{"compound": "monoclinic CuAgIn2Te4", "space_group": "Pm", "method": "SG4", "remark": "doubtful: it includes the strain energy of another functional's geometry", "ΔH_mix relative to CuInTe2 (R3m) and AgInTe2 (R3m) [meV per atom]": 0.281}